Crystal & System & Method & Remark & Trap energy E_T − E_V for the 0/-1 transition, with respect to the Si0.5Ge0.5 valence band [eV] & E_CBM(Si0.5Ge0.5) − ε(0/-1) [eV] & Fermi level above the amorphous SiO2 VBM at which charge states 0 and -1 have equal formation energy [eV] & Depth of the (0/-1) defect level below the conduction band edge of amorphous SiO2 [eV] & Trap energy E_T − E_V for the -1/-2 transition, with respect to the Si0.5Ge0.5 valence band [eV] & E_CBM(Si0.5Ge0.5) − ε(-1/-2) [eV] \\
\hline
V_Si near the interface of SiO2 on a strain-relaxed Si0.5Ge0.5(001) substrate & distance into Si0.5Ge0.5 from interface 2: 8.9 Å, first coordination shell of 2 Ge and 2 Si & HSE06 & one site in one model; not converged with the cell's size; this method missed its lab check & 0.27 & 0.66 & 4.51 & 2.96 & 0.51 & 0.42 \\